{"compound": "CH3CH2I* → CH3CHI* + H* on Ru(0001) at a precoverage of 1.3 COD per nm²", "system": "1.59 nm² cell, cod: 1,5-cyclooctadiene", "method": "harmonic transition-state theory on optB88-vdW//rev-vdW-DF2", "remark": "the same calculation in rev-vdW-DF2 missed its lab check on clean surfaces' barriers; a lower path, on which other bonds change too, may exist; may be too fast, as any rise to the separated fragments isn't counted; a reactant or product has no intact minimum; further bonds break past the saddle", "decadic logarithm of the forward rate coefficient in s⁻¹ at 200 °C": 3.5, "decadic logarithm of the forward rate coefficient in s⁻¹ at 300 °C": 5.1, "decadic logarithm of the forward rate coefficient in s⁻¹ at 400 °C": 6.2}
{"compound": "amorphous gallium-zinc oxide (2:1 Ga:Zn)", "system": "Ga atom (bonded to 4 O; 3.46 Å from the defect) at an O vacancy holding one H (charge +1; as H on metal; the missing O was bonded to 2 Ga and 2 Zn; nearest metals Zn at 1.9 Å, Ga at 1.9 Å, Zn at 2.4 Å, Ga at 2.4 Å and Zn at 3.4 Å)", "method": "LAK on r²SCAN geometries", "remark": "such values missed their lab check; a learned potential made the glass", "⁷¹Ga C_Q [MHz]": 13.9}
{"compound": "gallium nitride (GaN)", "system": "S(N)–Mn(Ga) center, charge 0, spin 5/2, about Cs symmetry, nucleus: N with 3 Ga at 1.91 Å and 1 Mn at 2.03 Å, 2.03 Å from the atom with the most spin", "method": "hybrid DFT (HSE06)", "smallest-magnitude principal value of the ¹⁴N hyperfine tensor [MHz]": 0.20, "intermediate-magnitude principal value of the ¹⁴N hyperfine tensor [MHz]": 0.33, "largest-magnitude principal component of the nitrogen-14 hyperfine interaction [MHz]": 0.94, "core-polarization correction to the ¹⁴N Fermi-contact hyperfine coupling [MHz]": -0.34}
{"compound": "Pd2Si", "space_group": "P-62m", "system": "interstitial He, most stable site, He next to 9 Pd and 2 Si, host Si displaced off the lattice sites, He taken from He gas", "method": "DFT (r2SCAN)", "remark": "not checked against measurements", "solution energy without ZPE correction [eV]": 2.26, "zero-point-corrected energy of solution ΔE_sol [eV]": 2.34}
{"compound": "sulfur-doped GaSb (F-43m) with a dopant concentration of 5.5×10²⁰ atoms/cm³ (3.12% of the antimony replaced)", "system": "non-SOC calculation, ordered array of charge-neutral dopants, undoped r2SCAN+rVV10 cell parameters", "method": "LAK on r²SCAN geometries", "remark": "not checked against measurements", "impurity scattering potential for electrons (rms matrix element times cell volume) at q = 0.89 Å⁻¹ and 0.14 eV from the conduction band edge [eV Å³]": 220}
{"compound": "gas-phase dissociation Mo(NtBu)(NH2) → Mo(NtBu) + NH2", "method": "CCSD(T)//ωB97X-D3(BJ)", "remark": "not checked against measurements; a ground state's spin is unsure; spin-contaminated", "energy required to break the bond at T = 0 K [eV]": 3.93}
{"compound": "amorphous indium-zinc oxide (1:1 In:Zn)", "system": "Zn atom (bonded to 4 O; 2.73 Å from the defect) at an O vacancy (charge +2; the missing O was bonded to 2 In and 2 Zn; nearest metals In at 2.1 Å, In at 2.2 Å, Zn at 2.4 Å, Zn at 2.7 Å and Zn at 3.3 Å)", "method": "DFT (r2SCAN)", "remark": "such values missed their lab check; a learned potential made the glass", "C_Q(⁶⁷Zn) [MHz]": -32.8, "electric field gradient asymmetry parameter": 0.77}
{"compound": "bilayer of BiTeCl (Te-Bi-Cl from the bottom) in AbC AcB stacking", "system": "site letters run upward through the stack, cations lowercase and anions uppercase", "method": "rev-vdW-DF2", "remark": "not checked against measurements", "electrostatic potential jump from the vacuum below to the vacuum above [mV]": -1946.9, "rigid-layer shear (C) mode frequency [cm⁻¹]": 12.6, "LB mode frequency (rigid-layer approximation) [cm⁻¹]": 22.9}
{"compound": "amorphous 1:2:1 indium-gallium-zinc oxide", "system": "In atom (bonded to 5 O; 3.35 Å from the defect) at interstitial H (charge -1; as H on metal; nearest metals Zn at 1.7 Å, Ga at 1.9 Å, Zn at 2.4 Å, Ga at 2.5 Å and In at 3.4 Å)", "method": "DFT (r2SCAN)", "remark": "not checked against measurements; a learned potential made the glass; usually not the lowest form at this charge; without the cell's charged background, about 0.2 eV higher per unit of positive charge; with the core hole its sign may differ", "initial-state In 1s core-level shift (CLS) from the mean In binding energy in the defect-free film [eV]": 0.18, "initial-state chemical shift of the In 1s XPS binding energy from the same atom's defect-free value [eV]": 0.11}
{"compound": "HfSiO4", "space_group": "I41/amd", "system": "Cu on Hf's site, charge -1, spin 1, about C2v symmetry, nucleus: O with 1 Si at 1.63 Å, 1 Cu at 2.00 Å and 1 Hf at 2.14 Å, 2.0 Å from the atom with the most spin, mean of 2 alike", "method": "DD-PBE0 on HSE06 geometries", "Fermi contact hyperfine coupling a_iso of ¹⁷O [MHz]": -30.6, "¹⁷O dipolar hyperfine coupling T (A∥ = a_iso + 2T) [MHz]": -21.1, "nuclear quadrupole coupling constant of ¹⁷O [MHz]": 5.55, "Voronoi spin population of the atom [electrons]": 0.237}
{"compound": "metathesis reaction MoH2Cl3 + SiH4 → MoH3Cl2 + SiH3Cl in the gas phase", "method": "PBE0-D3(BJ)//ωB97X-D3(BJ)", "remark": "not checked against measurements", "H(products) − H(reactants) at 298 K [kJ/mol]": 16.6}
{"compound": "single interstitial Ti atom in a-Ta40W35Si25", "system": "starting positions at the largest voids, after relaxation, mean over sites", "method": "RPBE on r²SCAN geometries", "remark": "not checked against measurements; a learned potential made the glass; the glass settled further at some sites", "solution energy relative to bulk Ti [eV]": 0.71}
{"compound": "4H-silicon carbide", "space_group": "P6_3mc", "system": "F(i)–Cl(C) center, C_h site, net magnetic moment 1 μB when the charge is +1 and 0 μB when it is 0", "method": "DD-r²SCAN", "trap level Et − Ev (+/0) [eV]": 2.70, "trap depth Ec − Et (+/0) [eV]": 0.80}
{"compound": "the reaction CH3CH2CH2CH* → CH3CH2CH2C* + H* on Al/Cu-terminated η2-CuAl(001) (axes b < c < a)", "method": "rev-vdW-DF2", "carbon-hydrogen distance in the activated complex (bond being broken) [Å]": 1.81, "modulus of the imaginary harmonic frequency of the transition structure on a rigid slab [cm⁻¹]": 795, "transition-state net Bader charge of the adsorbate [e]": -1.53, "ΔZPE‡ (forward) [eV]": -0.15}
{"compound": "Mg3CdTe4", "space_group": "P-43m", "system": "interstitial F, an ordered alloy, with the pure elements as reservoirs", "method": "rev-vdW-DF2 with HSE06 band edges", "remark": "a lower state may be missing; not checked against measurements", "formation energy for EF in the middle of the band gap [eV]": -3.74, "q minimizing the formation energy E_f(q) at EF = Eg/2 above the VBM [e]": -1}
{"compound": "Ge substituting for Rh at the Σ3 (111)[1-10] symmetric tilt grain boundary in CsCl-type RhAl", "system": "one solute atom per 0.61 nm²", "method": "DFT (r2SCAN)", "remark": "not checked against measurements; the fracture surfaces are metastable", "solute-induced change in the work of separation per solute atom in the Rice-Wang model, lowest-energy site on either fracture surface (negative = embrittling) [eV]": -1.80, "Δ(2γ_int), solute at its most stable site on either fracture surface [J m⁻²]": -0.47, "surface segregation energy from a substitutional site in bulk RhAl, solute at its most stable site on either fracture surface (negative if bound) [eV]": -3.80}
{"compound": "gallium antimonide (GaSb)", "system": "Er(Ga) center, charge state 0, off-center Er resembling a vacancy-interstitial pair, defect density 1e20 cm⁻³", "method": "PBEsol (partly with r²SCAN force constants) + T-matrix and Boltzmann transport", "remark": "the same calculation in r2SCAN missed its lab check; from a small supercell, whose images affect the defect strongly; the host's gap nearly or wholly closes in this functional", "reduction in lattice thermal conductivity at 300 K [%]": 68, "additional thermal resistivity at 300 K [m K/kW]": 72}
{"compound": "polar orthorhombic Hf0.5Zr0.5O2(111) thin film (space group Pca2_1) with platinum (111) top and bottom electrodes shorted together", "system": "monodomain ordered-alloy ferroelectric 10 cation layers thick, fcc Pt constrained to its in-plane lattice, abrupt interfaces, polarization with respect to Fm-3m fluorite", "method": "RPBE on r²SCAN+rVV10 geometries", "remark": "the same calculation in r2SCAN+rVV10 missed its lab check; an electrode reconstructed; includes any change in the interface's bonding", "ΔφBn on switching P from pointing toward the electrode to pointing away from it [eV]": 0.02}
{"compound": "Zn replacing Al near the interface of an amorphous Al2O3 layer on amorphous InGaZnO4", "system": "0.4 Å into the amorphous Al2O3 from interface 2, at a site bonded to 4 O, Fermi level at the VBM of amorphous InGaZnO4, against hcp Zn and fcc Al", "method": "hybrid DFT (HSE06)", "remark": "one site in one model; not converged with the cell's size; a hybrid's energy for a metal is a doubtful reference; not checked against measurements", "defect formation energy in charge state 0 [eV]": 6.03}
{"compound": "RhCl3* → RhCl2* + Cl* (MnP-type RhSi(011), b < a < c, Si-terminated, precovered with 12.6 Si nm⁻²)", "system": "1.58 nm² surface supercell", "method": "RPBE//rev-vdW-DF2", "remark": "the surface itself rearranges; the layer rearranges into a higher form than its reference, and a lower one may exist; the search may have missed a lower arrangement of the layer; only an estimate, as no saddle converged; the clean surface's value is doubtful", "coverage-induced shift of the transition-state energy from its clean-surface value, both relative to the gas phase [eV]": -1.14}
{"compound": "gas-phase formation of Ge(OCH3)4 and H2 from GeH(OCH3)3 and CH3OH by protonolysis", "method": "PW6B95-D3(BJ)//ωB97X-D3(BJ)", "remark": "the same calculation in ωB97M-V missed its lab check on activation energies", "activation enthalpy at 298 K relative to the separated reactants on the singlet surface [kJ/mol]": 133.5}
{"compound": "Pca2_1 ZrO2 (001) slab in vacuum (6 cation layers)", "system": "bulk P ∥ c, 1×2 cell, 2 × [OH⁻(ads) on the +P face, H⁺(ads) on the −P face] + 2 Nd_Zr + 1 V_O per 53 Å² cell, central layers doped", "method": "r²SCAN on r²SCAN+rVV10 geometries", "remark": "not checked against measurements; includes a rearrangement of a face", "neodymium dissolution energy (hexagonal Nd2O3 in, monoclinic ZrO2 out) [eV per Nd]": -0.029}
{"compound": "reaction Ni(tmeda)Cl2* → Ni(tmeda)Cl* + Cl* on Ni/Si-terminated NiSi(111) precovered with 2.6 H per nm²", "system": "1.54 nm² cell, tmeda: tetramethylethylenediamine", "method": "harmonic transition-state theory on r²SCAN+rVV10//rev-vdW-DF2", "remark": "the same calculation in rev-vdW-DF2 missed its lab check on clean surfaces' barriers; any barrier to entering the layer is left out; may be too fast, as any rise to the separated fragments isn't counted; may be bound too weakly, as this method favours another spin", "log10 of the unblocked reaction probability per gas-surface encounter at 300 °C (no blocking by the layer)": 0.0}
{"compound": "hydroxylated (-111) surface of monoclinic HfO2 with 2.3 terminal OH/nm² and 2.3 bridging OH/nm²", "system": "band of the O-H stretch of hydrogen-bonded OH bonded to two Hf (2 modes per cell) at the reacting site before the step O-H* + SiCl4 → O-SiCl3* + HCl, 1.3 nm² supercell", "method": "r²SCAN+rVV10", "remark": "not checked against measurements", "IR band intensity per simulation cell (electric field along the surface normal) [km/mol]": 75}